DFT results

- COS adsorbed on TiN(111), with a full layer of NH in the places of the next N, coverage 1.08 per nm², intact: r²SCAN+rVV10 (remark: an idealized termination; at best metastable, as a reacted form is lower in r2SCAN+rVV10) closest nonbonded contact between adsorbate O and surface H 2.41 Å, largest-magnitude change in C-O bond length on adsorption (signed) 0.001 Å, largest-magnitude change in S-C bond length on adsorption (signed) 0.001 Å
- SiMe3(OEt) adsorbed on diamond(100)-(2×1), with one H on each dimer atom, coverage 0.99 per nm², intact: r²SCAN+rVV10 closest nonbonded contact between adsorbate O and surface H 2.56 Å
- MeCHO adsorbed on amorphous SiO2 with 4.1 Si-CH3 per nm², 0.69 intact molecules per nm²: r²SCAN+rVV10 (remark: one small patch, and a learned potential made the glass; at best metastable, as a reacted form is lower in r2SCAN+rVV10) closest nonbonded contact between adsorbate O and surface H 2.37 Å, largest-magnitude change in C-H bond length on adsorption (signed) 0.008 Å, largest-magnitude change in C-O bond length on adsorption (signed) 0.005 Å, largest change in C–C bond distance upon adsorption -0.002 Å
- MeOH adsorbed on Si(111), with one CH3 on each top Si atom, coverage 0.87 per nm², intact: r²SCAN+rVV10 closest nonbonded contact between adsorbate O and surface H 2.62 Å, largest-magnitude change in C-O bond length on adsorption (signed) 0.001 Å, largest-magnitude change in C-H bond length on adsorption (signed) 0.001 Å, largest-magnitude change in O-H bond length on adsorption (signed) 0.001 Å
- O<sub>2</sub>/OH:4H-SiC(0001), with each top-layer Si bonded to a single OH, 1.02 intact molecules per nm²: r²SCAN+rVV10 (remark: an idealized termination) closest nonbonded contact between adsorbate O and surface H 2.50 Å, largest change in O–O bond distance upon adsorption 0.000 Å
- O<sub>3</sub>/β-Si<sub>3</sub>N<sub>4</sub>(0001) adsorption system with site densities of 6.0 per nm² for OH and 6.0 per nm² for NH, 0.67 intact molecules per nm²: r²SCAN+rVV10 (remark: the gap nearly closes, so it's sensitive to the cell and method; the surface is metastable, as it has a lower form) closest nonbonded contact between adsorbate O and surface H 2.41 Å, largest change in O–O bond distance upon adsorption 0.005 Å